Simulation summary

Calculations on Mg<sub>2</sub>IrSi<sub>2</sub>(100) in P4/mbm (t<sub>film</sub> = 6.2 Å) with DFT-r2SCAN yield a ⟨d<sub>NN</sub>⟩ of 2.490 Å, a film thickness t from the outermost nuclear positions of 4.917 Å and a shortest interatomic distance d<sub>min</sub> of 2.354 Å.
Calculations on Co<sub>3</sub>Ni<sub>2</sub>(11-20) in R-3m (t<sub>film</sub> = 6.1 Å) with DFT-PBEsol yield a surface energy of 2.84 J/m².